Compound, Symmetry, Functional, Remark, Result
Mn8Si, Cmcm, r2SCAN, the magnetic order is undecided, highest magnetic moment on any atom 3.67 μB; saturation magnetization 0.00 T; magnitude of the spin polarization at the Fermi level 0.00 %
SmAlSF4, P-42m, r²SCAN+rVV10, -, mean atomic volume 14.0 Å3/atom
V2Mo3S10, Cmcm, r²SCAN+rVV10, -, formation energy from the elements -1.00 eV per atom
MgGa2SnO6, P-1, r2SCAN, -, density ρ 5.50 g/cm^3; cohesive energy E_c 4.98 eV per atom